| compound | space group | system | functional | remark | result |
|---|---|---|---|---|---|
| Ti3SbO2 | No. 164 | - | HSE | - | calculated E_gap 0.0 eV |
| CsKPdSe2 | No. 44 | - | SCAN | - | CBM effective mass 0.73 m0 |
| C18H14N2O2S2 | P21/c | - | r²SCAN | doubtful: it includes the strain energy of another functional's geometry | ΔE_f -0.1 eV per atom |
| V2Nb7 | C2/m | at 2 GPa | MACE-MPA-0 (machine-learned potential) | - | compression modulus 171 GPa |
| Hf3NbCu4 | No. 123 | - | MACE-MPA-0 (machine-learned potential) | - | compression modulus 126 GPa |
| ordered Ta2Al0.5Ga0.5 | No. 65 | - | PET-OMat-S (machine-learned potential) | - | minimum optical phonon frequency ω_min at the Γ point (imaginary modes negative) 65.58 1/cm |
| ordered HgSnAs0.5Sb1.5 | No. 38 | - | MS-PBEl | doubtful: it includes the strain energy of another functional's geometry | ΔE relative to the C2 configuration 31.69 meV/atom |
| Sc3Y2Ga2N7 | No. 160 | - | MACE-MPA-0 (machine-learned potential) | - | ΔE_f -1.3 eV per atom |